[r2SCAN] low-density a-InGaZnO4 (ρ = 5.53 g/cm³), O atom (bonded to 2 Ga and 1 Zn at 1.84 to 1.93 Å), no defects, quench #3 (remark: such values missed their lab check; a learned potential made the glass): ¹⁷O QCC (C_Q) = 6.09 MHz, quadrupolar asymmetry = 0.67